First-principles data

According to DFT-r2SCAN, an In atom (bonded to 5 O; 3.99 Å from the defect) at interstitial H (charge +1; as a hydroxyl; nearest metals In at 2.3 Å, Ga at 2.4 Å, Ga at 2.7 Å, In at 3.0 Å and In at 3.2 Å) in amorphous In-Ga oxide (In:Ga = 2:1) (remark: not checked against measurements; a learned potential made the glass; without the cell's charged background, about 0.2 eV higher per unit of positive charge; with the core hole its sign may differ) has an initial-state ΔBE(In 1s) vs. the In mean in the defect-free film of 0.06 eV and a ΔE_B(In 1s, initial state) with respect to the same site in the defect-free cell of 0.01 eV.
According to DFT-r2SCAN, an In atom (bonded to 5 O; 3.44 Å from the defect) at an O vacancy (charge +2; the missing O was bonded to 3 In; nearest metals In at 2.5 Å, In at 2.6 Å, In at 2.9 Å, Ga at 3.1 Å and In at 3.2 Å) in amorphous In-Ga mixed oxide with a molar In-to-Ga ratio of 3:1 (remark: not checked against measurements; a learned potential made the glass; includes a lasting rearrangement of the glass; without the cell's charged background, about 0.2 eV higher per unit of positive charge; with the core hole its sign may differ) has an initial-state ΔBE(In 1s) vs. the In mean in the defect-free film of 0.67 eV and a ΔE_B(In 1s, initial state) with respect to the same site in the defect-free cell of -0.02 eV.
At the DFT-r2SCAN level, an In atom (bonded to 6 O; 3.47 Å from the defect) at interstitial H (charge -1; as a hydroxyl; nearest metals Ga at 2.6 Å, In at 2.7 Å, In at 2.8 Å, In at 3.0 Å and In at 3.4 Å) in amorphous 3:2:1 indium-gallium-zinc oxide (remark: not checked against measurements; a learned potential made the glass; it may ionize in a larger cell; metals trap two of the electrons, and in HSE06 such forms are almost never as stable as charge +1; without the cell's charged background, about 0.2 eV higher per unit of positive charge; with the core hole its sign may differ) shows an initial-state ΔBE(In 1s) vs. the In mean in the defect-free film of -0.03 eV and a ΔE_B(In 1s, initial state) with respect to the same site in the defect-free cell of -0.06 eV.
At the DFT-r2SCAN level, an In atom (with a share of the trapped electrons; neighbours O at 2.09, 2.16, 2.27 and 2.50 Å; nearest metal In at 2.92 Å; 1.61 Å from the defect) at an O vacancy holding one H (charge -1; as H on metal; the missing O was bonded to 2 In and 2 Ga; nearest metals In at 1.6 Å, In at 2.1 Å, Ga at 2.2 Å, Ga at 2.3 Å and Zn at 3.4 Å) in amorphous 2:3:1 indium-gallium-zinc oxide (remark: not checked against measurements; a learned potential made the glass; metals trap two of the electrons, and in HSE06 such forms are almost never as stable as charge +1; without the cell's charged background, about 0.2 eV higher per unit of positive charge; with the core hole its sign may differ) shows an initial-state ΔBE(In 1s) vs. the In mean in the defect-free film of 0.36 eV and a ΔE_B(In 1s, initial state) with respect to the same site in the defect-free cell of 0.08 eV.